DFT results

Within DFT (LDA), Hf2Zr6ON (#225) (remark: doubtful: it includes the strain energy of another functional's geometry) is found to have an energy of mixing ΔE_mix (reference states: HfZr3O and HfZr3N, both in space group Pm-3m) of -12.06 meV per atom.

Within DFT-r2SCAN, Pd5PtB4 (C2) is found to have a transverse elastic wave velocity in the polycrystal of 2.443 km s⁻¹ and a Θ_D (elastic) of 356.6 K.

Within LDA (VWN), Sr2Ir4CuSb3 (#115) is found to have an electronic DOS in a window of about ±0.4 eV centered on the Fermi energy of 0.530 states/eV per atom.

Within DFT-r2SCAN, a Ca-for-Ba substitution (Ca_{Ba}) in cubic BZO (#221) (substituted fraction x = 1/7) is found to have a substitutional energy of 0.88 eV.

Within MS-B86bl, a neutral interstitial H atom (H_{i}) in Mg3Pd2Ag3 (#189) (cell size N_atoms = 24) is found to have an electronic DOS in a window of about ±0.4 eV centered on the Fermi energy of 0.311 states/eV per atom.

Within r2SCAN+D3(BJ), a (010)-oriented surface of V3Cu (#65) (d_slab = 9.7 Å) is found to have an electronic DOS in a window of about ±0.2 eV centered on the Fermi energy of 0.977 states/eV per atom.

Within AM05, an Au-for-Ag substitution (Au_{Ag}) (site 3 of 3) in CoAg (#164) (with 4.17% gold) is found to have an electronic DOS in a window of about ±0.4 eV centered on the Fermi energy of 0.853 states/eV per atom, a spin polarisation near the Fermi level of -59.02 %, a total magnetization of the cell of 37.94 μ_B and a maximum spin magnetic moment on a single atom of 1.662 μ_B.

Within PET-OMAD-S (machine-learned potential), ScPtZn (#189) is found to have an elastic stiffness constant C44 of 45.98 GPa, a Poisson's ratio (Voigt–Reuss–Hill average) of 0.379, a polycrystalline P-wave velocity of 4.077 km s⁻¹, a transverse elastic wave velocity in the polycrystal of 1.798 km s⁻¹ and a Θ_D (elastic) of 235.8 K.

Na2ZrGe2O7 (P-1) was studied in HSE12, where its calculated largest gap near E_F equals 6.226 eV and its calculated HOMO-LUMO energy gap ΔE_HL equals 6.226 eV.

Within DFT-r2SCAN, the (001) surface of Nb4Au (C2/m) (21.7 Å film) is found to have a mean nearest-neighbour (NN) spacing of 2.699 Å, a vertical distance between the film's topmost and bottommost nuclei of 20.84 Å and a shortest interatomic contact of 2.478 Å.

Within GW (G0W0@PBEsol), a neutral Ti-on-Zr antisite defect (Ti_{Zr}) (8-fold site) in ordered Zr0.75Ti0.25O2 (#121) (cell size N_atoms = 24) is found to have a calculated largest gap near E_F of 4.067 eV and a calculated HOMO-LUMO energy gap ΔE_HL of 4.067 eV.

Within DFT-HSE06, Al2Ga3N3As2 (#5) is found to have a volume of 14.6 Å^3/atom.

Within DFT-PBEsol, the neutral Ca vacancy (V_{Ca}) (site 1 of 2) in Ca3CrN3 (#63) (cell size N_atoms = 28) is found to have an electronic DOS in a window of about ±0.4 eV centered on the Fermi energy of 0.384 states/eV per atom, a spin polarisation near the Fermi level of 24.37 % and a total magnetization of the cell of 1.497 μ_B.

Within SOGGA, TiCoAgAl (#99) is found to have an electronic DOS in a window of about ±0.2 eV centered on the Fermi energy of 0.924 states/eV per atom and an avg. Fermi velocity v_F of 2.421 10⁵ m/s.

A P-for-Te substitution (P_{Te}) (site 2 of 3) in Sc5Te8 (#12) (substituted fraction x = 1/16) was studied in DFT-r2SCAN, where its electronic DOS in a window of about ±0.4 eV centered on the Fermi energy equals 0.364 states/eV per atom.

Within DFT-HSE06, a (110)-oriented surface of Sb2Te3 (antimony tritelluride) (#43) (d_slab = 9.5 Å) is found to have a calculated smallest direct gap of 1.162 eV.